transition-state theory on r²SCAN+rVV10 (no better than guessing on published processes) run on bare Cu(111) versus methylated amorphous SiO₂ (a model of SiOCH), with 2.8 Si-CH₃ and 1.4 OH per nm², initial uptake of bis(ethylcyclopentadienyl)ruthenium after the inhibitor 2,2,6,6-tetramethyl-3,5-heptanedione (enol) (100 Pa; a layer with a one-molecule gap in each cell wherever it stays), precursor at 10 Pa (remark: this method missed its lab check on sticking probabilities; first steps on ideal surfaces, not a film's selectivity; one patch of a glass that a learned potential made; the limits are for a further step that takes 1 s or no time; the slab may have a lower form; this approach missed its lab check on selectivity; uptake on Cu(111) may be too high; uptake on SiOCH may be too high) finished: lower limit of the common logarithm of the Cu(111)-to-SiOCH uptake-rate ratio at 150 °C = 11.9, upper estimate of log10 of the uptake rate on Cu(111) relative to SiOCH at 150 °C = 15.8